First-principles data

MoF6 adsorbed on a full inhibitor layer of acetylacetone (enol) (bound by Hacac → C5H7O2* + ½ H2; 3.4 per nm²) on bare TiN(100) surface (lateral cell area: 1.78 nm²) was studied in transition-state theory on r2SCAN+rVV10 (remark: not checked against measurements; each molecule is taken to wait as the bound ion; its electronic state is in doubt; the adsorbed precursor is ionized, so this holds only at about one per cell; with estimated vibrations), where its Arrhenius activation energy of molecular desorption (400 °C) equals 2.06 eV, its log10 of the prefactor of molecular desorption in s⁻¹ (400 °C) equals 15.3, its log10 of the rate constant of molecular desorption in s⁻¹ (250 °C) equals -4.6, its log10 of the rate constant of molecular desorption in s⁻¹ (400 °C) equals -0.1 and its log10 of the rate constant of molecular desorption in s⁻¹ (550 °C) equals 2.7.
A Cl atom (bonded to Mo; one of 2 alike) of gaseous dichlorodioxomolybdenum (MoO2Cl2) (isolated, in vacuum) was studied in PBEsol ΔSCF on r2SCAN+rVV10 geometries (remark: its lab check passed, but lacked some of these elements), where its core-level Cl 2p3/2 binding energy (from the vacuum level, calibrated to one measured line) equals 206.57 eV and its core-level Cl 2p3/2 binding-energy shift (relative to Cl bonded to H in gaseous HCl) equals -0.82 eV.
Within PBEsol + transition-state theory with r2SCAN vibrations, V_Al-V_W divacancy in hexagonal Al<sub>5</sub>W [No. 182] (remark: the same calculation in r2SCAN missed its lab check on diffusion in compounds; a lower path may exist) is found to have a log10 of the defect's own diffusion coefficient in cm²/s at 300 °C (in the basal plane) of -32.4.
one N atom replacing one O atom in a-InGaZnO<sub>4</sub> cooled at a rate of 3 K ps⁻¹ (nearest neighbors of the original O atom: Ga (1.85 Å), Zn (1.96 Å), In (2.16 Å), In (2.38 Å), E<sub>F</sub> = E<sub>C</sub>, vs. ½N<sub>2</sub> and ½O<sub>2</sub>) was studied in r2SCAN (remark: a learned potential made the glass; not checked against measurements, and a related check on crystals missed; a single hole may be bound too weakly; one site in one model), where its formation energy (charge 0) equals 4.70 eV.
Within DD-r2SCAN, the (H<sub>i</sub>–C<sub>Ge</sub>) defect complex in Ge-I (most stable configuration of each charge state) is found to have a lowest principal value of the elastic dipole (positive if it expands the crystal) (charge 0) of -9.7 eV, a middle principal value of the elastic dipole (positive if it expands the crystal) (charge 0) of -9.7 eV and a highest principal value of the elastic dipole (positive if it expands the crystal) (charge 0) of 5.6 eV.
A Zn atom (bonded to 4 O; 2.85 Å from the defect) at interstitial H (charge -1; as H on metal; nearest metals In at 1.8 Å, Ga at 1.8 Å, Zn at 2.8 Å, Ga at 3.0 Å and In at 3.1 Å) in amorphous mixed oxide of indium, gallium and zinc in the atomic proportions 2:3:1 was studied in r2SCAN (remark: not checked against measurements; a learned potential made the glass; usually not the lowest form at this charge; without the cell's charged background, about 0.2 eV higher per unit of positive charge; with the core hole its sign may differ), where its initial-state Zn 1s binding-energy shift (relative to its element's mean in the defect-free film) equals -0.08 eV and its initial-state Zn 1s binding-energy shift (relative to the same atom without the defect) equals 0.01 eV.
the gas-phase dissociative ionization e⁻ + InMe(nPr) → In(nPr) + CH3⁺ + 2 e⁻ was studied in CCSD(T)//ωB97X-D3(BJ) (remark: not checked against measurements), where its thermochemical threshold energy at 0 K equals 10.91 eV.
an Sc adatom on suspended graphene containing a divacancy (DV) (at its adsorption site) was studied in r2SCAN+rVV10, where its Bader charge of Sc equals 1.71 e, its Hirshfeld moment of Sc equals 0.14 μB, its net spin moment equals 1 μB and its shortest Sc-C distance equals 2.11 Å.
The reaction O-H* + GeCl4 → O-GeCl3* + HCl on amorphous Al<sub>2</sub>O<sub>3</sub> with 7.2 OH/nm² (lateral cell area: 1.11 nm²) was studied in r2SCAN+rVV10 (remark: one patch of a glass that a learned potential made; the slab has a lower form), where its length of the new Ge-O bond in the product equals 1.70 Å.
The reaction Hf(C2H5)* + F* + Zn(C2H5)2(g) → Hf(C2H5)2* + ZnF(C2H5)(g) at a top Hf atom (originally bonded to 6 F) on HfF<sub>4</sub> in amorphous form (lateral cell area of 1.39 nm²) was studied in ωB97M-V//r2SCAN+rVV10 (remark: not checked against measurements; one site of one small amorphous model), where its reaction energy of the ligand's uptake equals 1.05 eV.
Within PW6B95-D3(BJ)//ωB97X-D3(BJ), the gas-phase formation of W(CH<sub>3</sub>O)F<sub>5</sub> and HF from WF<sub>6</sub> and CH<sub>3</sub>OH by protonolysis (remark: the same calculation in ωB97M-V missed its lab check on transition metals' reaction enthalpies) is found to have a reaction enthalpy at 298 K of -22.9 kJ/mol.
Within PBE0-D3(BJ)//ωB97X-D3(BJ), gaseous Zn(OEt)2 (name: diethoxozinc) (remark: not checked against measurements) is found to have a vertical ionization energy of 9.08 eV, an adiabatic ionization energy of 8.83 eV, an adiabatic electron affinity of 0.45 eV and an anion vertical detachment energy of 1.76 eV.
The etch reaction CuCl2(s) + 2 NH3(g) → CuCl2(NH3)2(g) of bulk solid phase of CuCl<sub>2</sub> [C2/m] was studied in r2SCAN+rVV10, where its overall reaction energy per atom removed equals -0.39 eV.
Within rev-vdW-DF2, B incorporated interstitially just under the mixed Al–Sc termination of Al<sub>3</sub>Sc(111) (most stable subsurface site at depths of 2.15 to 4.3 Å, 1.1 B per nm²) (remark: this method missed its lab check on pure metals; a host atom moved far off its site) is found to have an absorption energy (B taken from gaseous BH3 minus 3/2 H2, negative if exothermic) of 0.05 eV and an energy relative to B on the surface of 0.41 eV.
Within transition-state theory on r2SCAN+rVV10, the reaction HfCp(NMe2)3 → Hf(C5H5)(NMe2)2* + NMe2* (HfCp(NMe2)3 = (cyclopentadienyl)tris(dimethylamido)hafnium) at a full inhibitor layer of HCOOH (bound by HCOOH → CHO2* + ½ H2; 6.7 per nm²) on bare Cu(111) (1.48 nm² cell, gas at 10 Pa) (remark: not checked against measurements; a lower path may exist; a surface atom is drawn up, over an unknown barrier; from a constrained structure, not a true saddle; the final products' energy is unknown; the inhibitors move aside, over an unknown barrier; with estimated vibrations) is found to have a log10 of the net rate per site in s⁻¹, ignoring competing reactions (150 °C) of -22.6, a log10 of the net rate per site in s⁻¹, ignoring competing reactions (250 °C) of -19.3 and a log10 of the net rate per site in s⁻¹, ignoring competing reactions (350 °C) of -17.1.
Within PBEsol with a finer k-mesh on r2SCAN+rVV10 geometries, a short-circuited capacitor of tetragonal P4mm KNbO<sub>3</sub>(001) with Ir-terminated IrAl(001) electrodes (17 cation planes with NbO<sub>2</sub> outermost, IrAl (structure type CsCl) strained to the film's in-plane cell, sharp-interface monodomain model) (remark: the same calculation in HSE06 missed its lab check; the electrode is strained by up to 6.1%; sensitive to the k-mesh; carriers spilled into the film in r2SCAN+rVV10, so barriers and fields reflect a pinned band edge, not the interface) is found to have an electron barrier (interface that the polarization points away from) of 0.07 eV, an electron barrier (interface that the polarization points toward) of -0.39 eV, a hole barrier (interface that the polarization points away from) of 1.48 eV and a hole barrier (interface that the polarization points toward) of 1.94 eV.
gaseous AlH2(hfac) (10 Pa in 100 Pa of N2, hfac: hexafluoroacetylacetonate) was studied in unimolecular rate theory on CCSD(T)//PBE0-D3(BJ) (remark: the same calculation in ωB97M-V missed its lab check on main-group rates), where its log10 of an upper bound on the total one-step unimolecular decomposition rate in s⁻¹ (100 °C) equals -21.0, its log10 of an upper bound on the total one-step unimolecular decomposition rate in s⁻¹ (200 °C) equals -13.1, its log10 of an upper bound on the total one-step unimolecular decomposition rate in s⁻¹ (300 °C) equals -8.0, its log10 of an upper bound on the total one-step unimolecular decomposition rate in s⁻¹ (400 °C) equals -4.3 and its temperature at which an upper bound on the total one-step unimolecular decomposition rate reaches 0.01 s⁻¹ equals 485 °C.
S occupying an off-center position inside the Al vacancy in cubic Al [No. 225] (supercell, N<sub>sites</sub> = 108) was studied in r2SCAN, where its middle principal value of the elastic dipole tensor equals 4.2 eV and its highest principal value of the elastic dipole tensor equals 4.3 eV.
Within r2SCAN+rVV10, one Ag atom on free-standing monolayer h-BN with a 21.8° tilt boundary of pentagons and heptagons, with N-N bonds (where it lands from below) (remark: this method missed its lab check) is found to have a height above the sheet's mid-plane of -2.66 Å.
A free-standing 0.4 nm thick (111) film of Co [Fm-3m] (2 atomic layers) was studied in RPBE on rescaled PBEsol geometries (remark: this method missed its lab check on elements' work functions), where its work function equals 4.79 eV.
Within optB88-vdW//rev-vdW-DF2, Ti(C<sub>2</sub>H<sub>4</sub>)I<sub>3</sub> on the Al-terminated (110) surface of Al<sub>3</sub>Ti (remark: the same calculation in rev-vdW-DF2 missed its lab check; some starts fell apart, so it may be short-lived) is found to have a formation energy (against Ti(s), CH4(g), HI(g) and H2(g)) of -4.02 eV.
wurtzite Al<sub>0.67</sub>Sc<sub>0.33</sub>N with C and O substituting for 2.08% and 2.08% of the anions, respectively (stress-free, Al<sub>32</sub>Sc<sub>16</sub>CN<sub>46</sub>O SQS supercell, one configuration, monodomain) was studied in PBEsol (remark: not checked against measurements), where its elastic constant C11 equals 296 GPa, its elastic constant C12 equals 150 GPa, its elastic constant C13 equals 131 GPa, its elastic constant C33 equals 185 GPa and its elastic constant C44 equals 98 GPa.
Within HSE06-D3(BJ)//r2SCAN+rVV10 with a CCSD(T) cluster correction, the etch step (*Si)SiF3 + HF(g) → *SiH + SiF4(g) (HF breaking the last Si-Si back bond; once the site has reacted with 2 F2) on Si(110) surface with each topmost Si atom bonded to one F atom (periodic slab with a lateral area of 1.25 nm²) (remark: r2SCAN+rVV10 missed its lab check on barriers; a higher saddle may lie on the way; a lower path may exist; may include the relief of strain in an etched pit) is found to have a reverse barrier (from the adsorbed products) of 4.77 eV.
Within LDA, an α-phase In<sub>2</sub>Se<sub>3</sub> monolayer (at +1% biaxial strain, in a form that is polar, but stacked as AbBaC, on the polar form's lattice) (remark: not checked against measurements) is found to have an energy relative to the polar form of 9.02 meV per 5-atom cell.
Within ωB97X-D3(BJ), gaseous AsO2⁺ (singlet, cation of: arsenic dioxide) is found to have a zero-point energy of 0.147 eV.
the reaction SiHI* → SiI* + H* on Si-terminated ZrSi2(021) (axes c < a < b) was studied in r2SCAN+rVV10//rev-vdW-DF2 (remark: the same calculation in rev-vdW-DF2 missed its lab check), where its activation barrier from the adsorbed reactant equals 0.28 eV.
Sr<sub>Ti</sub> in anatase (TiO<sub>2</sub>) was studied in DD-RSH-CAM, where its transition level above valence band (0/-2) equals 2.15 eV and its transition level below conduction band (0/-2) equals 2.51 eV.
Within PBEsol ΔSCF on r2SCAN+rVV10 geometries, an N atom (bonded to 2 C and Si, and to Al of the surface; one of 2 alike) of intact adsorbed SiH(NMe2)3 on bare NiAl(110) (coverage 1.08 per nm²) (remark: not checked against measurements; at best metastable, as a reacted form is lower; the hole is probably overscreened in this small cell) is found to have a core-level N 1s binding-energy shift (relative to N bonded to 2 C and Si in gaseous SiH(NMe2)3, after adding the adsorbate-free surface's work function) of 0.86 eV.
[Cu(C<sub>3</sub>H<sub>6</sub>NO<sub>2</sub>)(H<sub>2</sub>O)] dissolved in water (distorted T-shaped, singlet, ligand bound by 1 amine N and 1 carboxyl O; ligand, in any protonation state: L-alaninate) was studied in ωB97M-V/SMD//B3LYP-D4 with no outer waters, where its intrinsic atomic orbital charge on Cu equals 0.71 e, its intrinsic atomic orbital charge on the L-alaninate ligand equals -0.81 e, its intrinsic atomic orbital charge on the water ligand equals 0.10 e and its intrinsic atomic orbital charge on the most positive H equals 0.442 e.
Within B3LYP-D4/C-PCM, H<sub>3</sub>O⁺-mediated Si–N bond hydrolysis in Si(NH<sub>2</sub>)<sub>3</sub>–N(CH<sub>3</sub>)<sub>2</sub> (SiCN cluster model) in aqueous solution (with 3 extra explicit water molecules and 1 M etchant, via an associative route) (remark: this method missed its lab check; probably overstates the barrier, as another protonated group would leave first; ωB97M-V's Si-N barriers are far below those from measured etch rates) is found to have a Gibbs energy rise at 25 °C (between the two points that set ωB97M-V's barrier) of 25.8 kJ/mol.
Interstitial Mo in zinc-blende AlP [F-43m] was studied in r2SCAN with HSE06 band edges (remark: a lower state may be missing; such peaks were too low in GaN), where its emission peak if radiative (hole capture at charge 0) equals 1.04 eV.
nitrogen substituting for oxygen in amorphous gallium zinc oxide with Ga:Zn = 1:5 (on O site, pre-defect bond distances 1.82 Å to Ga and 1.94/2.07/2.11 Å to Zn) was studied in r2SCAN (remark: a learned potential made the glass; not checked against measurements, and a related check on crystals missed; one site in one model; includes a lasting rearrangement of the glass), where its reaction energy of filling the O vacancy (negative if favourable) (from ½N2, charge 0 when empty and -1 when filled, Fermi level at the conduction band minimum) equals 0.52 eV and its reaction energy of filling the O vacancy (negative if favourable) (from ½N2, charge +2 when empty and -1 when filled, Fermi level at the conduction band minimum) equals 0.27 eV.